Calculated properties

Task: estimate the r²SCAN result for Sc3Tl2InTe6 in C2/m.
Answer: formation enthalpy -1.07 eV atom⁻¹

Q: What does r²SCAN give for tetragonal Zr4Lu in I4/m?
A: The formation enthalpy is 0.08 eV atom⁻¹.

Task: estimate the rVV10 result for Sn3S2Se2Te2 in P3m1.
Answer: formation enthalpy -0.24 eV atom⁻¹

Q: What does PBEsol+D3(BJ) give for Ba5SSe4 in Immm (remark: doubtful: it includes the strain energy of another functional's geometry)?
A: The formation enthalpy is -2.09 eV atom⁻¹.